First-principles data

When a sheet of orthorhombic NaH3O2 in Pbca (2 layers) is calculated with HSE06+D3 (remark: doubtful: two programs disagree under rVV10), the m_e* is 0.75 m_e.
We ran PET-OMat-S (machine-learned potential) on tetragonal Ti4Pd4Au3 in I4/mmm and found that its V/N is 16.3 Å³ per atom.
We ran r²SCAN on N_O (site 2 of 3) in monoclinic Bi3GaO6 in P21/c (1 in 24) and found that its net spin magnetic moment per cell is 1 μ_B and its maximum atom-resolved spin moment is 0.386 μ_B.
When tetragonal ordered In0.5Ga0.5P in P4/mmm is calculated with TPSS, the density of states N(E) averaged over approximately E_F ± 0.4 eV is 0.460 states/eV per atom.
When the (010) surface of Y5TiN6 in C2/m (5.0 Å film) is calculated with r²SCAN, the average nearest-neighbor distance is 2.246 Å, the film thickness (nucleus to nucleus) is 3.265 Å and the minimum distance between any two atoms is 2.110 Å.
When a (110) slab of tetragonal Ca2ScPd3 in P4/mmm (9.5 Å film) is calculated with r²SCAN, the average nearest-neighbor distance is 2.781 Å, the film thickness (nucleus to nucleus) is 7.767 Å and the minimum distance between any two atoms is 2.648 Å.
When Co_Al in rhombohedral Al6Ge5 in R-3c (1 in 24) is calculated with SOGGA11 (remark: doubtful: it includes the strain energy of another functional's geometry), the ΔE_sub is 1.58 eV.
We ran r²SCAN on neutral V_Br (site 3 of 3) in monoclinic ordered K0.4Li0.6Br in C2/m (30-atom cell) (remark: doubtful: the cell's symmetry or starting geometry may have kept it from a lower structure) and found that its net spin magnetic moment per cell is 1 μ_B and its maximum atom-resolved spin moment is 0.012 μ_B.
When Pb_Cu (site 1 of 2) in monoclinic Cu4Ga3AlO8 in P2/m (1 in 8) is calculated with HSE06 (remark: doubtful), the theoretical max. energy gap near E_F is 0.900 eV.
When a (110) slab of tetragonal HfTiTaPd in P4mm (4.6 Å film) is calculated with r²SCAN, the average nearest-neighbor distance is 2.620 Å, the film thickness (nucleus to nucleus) is 2.458 Å and the minimum distance between any two atoms is 2.576 Å.
When tetragonal MoRu2Ni2 in I4mm is calculated with PBEsol, the lowest optical phonon frequency at Γ (imaginary shown as negative) is 115.1 1/cm.
We ran PBEsol on HfZr7V6Fe6W4 in R3m and found that its density of states N(E) averaged over approximately E_F ± 0.4 eV is 1.181 states/eV per atom, its spin polarization near E_F is -7.31 %, its maximum atom-resolved spin moment is 0.953 μ_B and its ΔH_mix relative to Zr4V3Fe3W2 (R-3m) and Hf4V3Fe3W2 (R-3m) is 0.689 meV per atom.